We ran rVV10 on the (11-20) surface of Ni2PAs in P-6m2 (7.0 Å film) and found that its vacuum work function is 5.19 eV.
When the (101) face of CuO in P4₂/mmc, tetragonal (slab thickness = 5.0 Å) is calculated with GGA-PBE, the vacuum work function is 5.65 eV. As measured, CuO (C2/c) has a work function of 5.34 eV (photoemission).